4H-SiC in P63mc, O on C's site next to Sc on Si's site, 4H polytype, charge 0, spin 1/2, on the hexagonal site of C and the quasi-cubic site of Si, about C1 symmetry, nucleus: C with 4 Si at 1.86 to 1.89 Å, 1.86 Å from the atom with the most spin, the higher in isotropic coupling's size of 2 such; PBEsol on HSE06 geometries; carbon-13 contact hyperfine coupling 16.4 MHz; anisotropic ¹³C HFC A_aniso (A∥ = A_iso + 2A_aniso) 5.04 MHz; Voronoi atomic spin population ρ 0.056 electrons